Compound; Symmetry; Case; Theory; Remark; Result
OH on 4H-polytype SiC(0001̄) whose top C atoms each carry one H; -; adsorbed as the whole molecule, 1.02 per square nanometre; r2SCAN+rVV10; a bond of the surface opens; "shortest O_ads–Si_surf bond distance 1.69 Å; largest-magnitude change in O-H bond length on adsorption (signed) -0.014 Å"
the reaction SiHCH3* → SiCH3* + H* on Si-terminated Mo5Si3(110); -; -; RPBE//rev-vdW-DF2; not checked against measurements; reaction energy with each species adsorbed separately -0.31 eV
the reaction SiH3N(CH3)2* → SiH2N(CH3)2* + H* on Si-terminated CoSi2(111) precovered with 3.6 CO per nm²; -; 1.12 nm² cell; r2SCAN+rVV10//rev-vdW-DF2; "the same calculation in rev-vdW-DF2 missed its lab check on clean surfaces' barriers; any barrier to entering the layer is left out"; ETS − E(gas-phase reactant) -0.56 eV
calcium-doped Hf₀.₂₅Zr₀.₇₅O₂, monoclinic P21/c polymorph, 3.12% cation-site substitution, 1.56% of O sites vacant as compensation; -; fully relaxed Zr₂₄Hf₇CaO₆₃ supercell, one special quasi-random structure; GGA-PBEsol; not checked against measurements; ΔE relative to the polar Pca2_1 phase -48.1 meV per formula unit
NiAl (nickel monoaluminide); Pm3̄m; bismuth dopant on an aluminum site, element-rich limits at μi = μi(pure element) or where a vacancy formation energy reaches zero, other compounds neglected; PBEsol on r2SCAN geometries; not checked against measurements; "solution energy of Bi under Ni-rich conditions, relative to bulk Bi 1.99 eV; solution energy of Bi under Al-rich conditions, relative to bulk Bi 3.11 eV"
gaseous Ta(O)H; -; name: hydridooxotantalum; ωB97M-V//ωB97X-D3(BJ); "not checked against measurements; a ground state's spin is unsure; lacks much of the ion's spin-orbit lowering"; adiabatic EA 1.37 eV
W substituting for Si at the (211) twin boundary in C11b MoSi2; -; one solute atom per 0.85 nm²; RPBE; not checked against measurements; change in ideal work of separation per segregant atom, Rice-Wang thermodynamic model, segregant at its most favourable site on either fracture surface (negative if embrittling) 0.42 eV
(101) surface of α-cristobalite SiO₂ with a single-silanol density of 4.9 nm⁻²; -; "V atom (in C6H16O4V; bonded to 4 O, and to O of the surface) of the adsorbed product of the step O-VO(OiPr)2* + H2O → O-V(OH)2(OiPr)2* (earlier: VO(OiPr)3 binds at O-H and loses OiPr as iPrOH), coverage = 0.61/nm2"; PBEsol ΔSCF on r2SCAN+rVV10 geometries; "not checked against measurements; the product may have lower forms; less sure, as electrons probably drifted into a level that the hole pulls down; less sure for a transition metal in a compound"; core-level V 2p3/2 binding-energy shift (relative to V bonded to 4 O in gaseous VO(OiPr)3) 1.10 eV
amorphous In-Ga-Zn-O (In:Ga:Zn = 3:1:1); -; "O atom (bonded to 3 In; 3.71 Å from the defect) at an O vacancy with one H 2.2 Å away (charge -1; as H on metal; the missing O was bonded to 4 In; the metals nearest to the vacant site are In at 1.8 Å, In at 2.0 Å, In at 2.4 Å, In at 2.6 Å and In at 3.7 Å)"; HSE06 on r2SCAN geometries; "such values missed their lab check; a learned potential made the glass; it may ionize in a larger cell; metals trap two of the electrons, and in HSE06 such forms are almost never as stable as charge +1"; ¹⁷O NMR quadrupolar coupling parameter C_Q 5.56 MHz
gas-phase dissociative ionization e⁻ + LaCp2H → LaCp2 + H⁺ + 2 e⁻; -; -; B2GP-PLYP-D3(BJ)//ωB97X-D3(BJ); not checked against measurements; reaction threshold energy from thermochemistry at 0 K 16.40 eV
amorphous In-Ga-Zn oxide (In:Ga:Zn = 3:2:1); -; hydroxyl's O at interstitial H (charge +1); HSE06 ΔSCF on r2SCAN geometries; "a learned potential made the glass; without the cell's charged background, about 0.2 eV higher per unit of positive charge; some sites include a lasting rearrangement of the glass"; "O 1s core-level shift (CLS) averaged over 32 sites and referenced to the mean O binding energy in the defect-free film 1.43 eV; Eb(O 1s, lowest of 32 sites) − Eb(O 1s, defect-free film mean) 0.73 eV; O 1s core-level binding energy shift relative to the O average in the defect-free film (maximum over 32 sites) 2.22 eV; site-averaged oxygen 1s core-electron binding energy shift (ΔCEBE) for the 3 sites bonded to 1 gallium and 1 zinc atoms, relative to the oxygen mean in the defect-free film 1.67 eV; mean O 1s core-level binding-energy shift over the 4 sites bonded to 2 In (relative to the O mean in the defect-free film) 1.11 eV; site-averaged oxygen 1s core-electron binding energy shift (ΔCEBE) for the 8 sites bonded to 2 indium and 1 gallium atoms, relative to the oxygen mean in the defect-free film 1.70 eV"
the aqueous cleavage of the Sc-O bond of Sc(OH)2(H2O)-OSc(OH)2(H2O) (a cluster model of Sc2O3) by HF; -; 3 further explicit waters, etchant at 1 mol/L, a path on which the metal first binds the new group; ωB97M-V/SMD//B3LYP-D4; "this method missed its lab check; the change with temperature is unreliable; the metal has fewer neighbors than in many solids, so may react far more easily than its film; the metal may hold too few waters; ωB97M-V's barriers on metals are below measured ones; forms with a further bridge, which can be much lower, were left out"; "Gibbs free energy of activation ΔG‡ at 80 °C for the greatest climb from the reactants or any previously reached minimum 44.3 kJ mol⁻¹; per-bond log10 TST rate (rate in s⁻¹) for 1 M etchant at T = 80 °C 6.3"